At the r2SCAN level, substitutional S on the C site at the C-core 90° Shockley partial in the basal plane of hexagonal SiC [P6_3mc, #186] (4H polytype, Burgers vector 1/3⟨1-100⟩, line along ⟨11-20⟩, glide plane (0001), core structure: glide set, with the single-period reconstruction, one defect per 12.3 Å of line) (remark: this method missed its lab check in Si; the clean core has a lower form, which was corrected for) shows a defect–dislocation binding energy at EF = EV + 0.51 eV, positive for attraction of 1.01 eV and a defect–dislocation binding energy at EF = EV + 2.07 eV, positive for attraction of 3.16 eV. According to dielectric-dependent r²SCAN hybrid on r²SCAN geometries, substitutional S on the P site at the In-core 90° Shockley partial in cubic InP [F-43m, #216] (Burgers vector 1/6⟨112⟩, line along ⟨110⟩, glide plane (111), core structure: glide set, with the double-period reconstruction, one defect per 16.7 Å of line) (remark: the same calculation in r2SCAN missed its lab check in Si; includes the potential of a charged line, which depends on the cell) has a segregation energy to the dislocation for charge state +1, sign chosen so that positive means attraction of 0.55 eV. According to HSE06 on r²SCAN geometries, interstitial La in the core of the full 60° dislocation of cubic Si [Fd-3m, #227] (Burgers vector 1/2⟨110⟩, line along ⟨110⟩, glide plane (111), core structure: glide set, with a 5/7 ring and its core atoms paired along the line, one defect per 15.4 Å of line) (remark: the same calculation in r2SCAN missed its lab check) has a segregation energy to the dislocation for charge state +1, sign chosen so that positive means attraction of 4.17 eV. At the r2SCAN level, Au on Ga's site at the As core of the perfect 60° dislocation in GaAs [F-43m] (Burgers vector 1/2⟨110⟩, line along ⟨110⟩, glide plane (111), core structure: glide set, with a 5/7 ring and a single period, one defect per 16.0 Å of line) (remark: this method missed its lab check in Si) shows a defect–dislocation binding energy at midgap EF, q = 0 at the core and q = -1 in the bulk, positive for attraction of 1.10 eV, a segregation energy to the dislocation for charge state +1, sign chosen so that positive means attraction of 1.55 eV, a segregation energy to the dislocation for charge state 0, sign chosen so that positive means attraction of 1.30 eV, a segregation energy to the dislocation for charge state -1, sign chosen so that positive means attraction of 0.72 eV and a segregation energy to the dislocation for charge state -2, sign chosen so that positive means attraction of 0.79 eV. According to r2SCAN, 90° Shockley partial dislocation with an F interstitial in cubic Ge [Fd-3m, #227] (Burgers vector 1/6⟨112⟩, line along ⟨110⟩, glide plane (111), core structure: glide set, with the single-period reconstruction, one defect per 16.1 Å of line) (remark: this method missed its lab check in Si; the clean core has a lower form, which was corrected for) has a segregation energy to the dislocation for charge state -1, sign chosen so that positive means attraction of 0.66 eV.